Calculations on Hf6Zn5In [Immm] with r2SCAN yield a resistivity times mean free path along worst axis of 23.4 ×10⁻¹⁶ Ω m².
Calculations on Ti3SnN2 [P6_3/mmc] with r2SCAN yield a resistivity times mean free path along worst axis of 13.4 ×10⁻¹⁶ Ω m².
Calculations on Y2PtGe [P2_1/m] with r2SCAN yield a resistivity times mean free path along worst axis of 199 ×10⁻¹⁶ Ω m².
Calculations on MgNiGe [Pnma] with r2SCAN yield a resistivity times mean free path along worst axis of 22.6 ×10⁻¹⁶ Ω m².